Calculated properties

Crystal & Functional & ΔE_v (film relative to the substrate) [eV] & ΔE_c (film relative to the substrate) [eV] \\
\hline
AlN (11-20) grown on cubic BN (100), coincidence cell 2 & r²SCAN+rVV10 with HSE06 band edges & -0.688 & -0.836 \\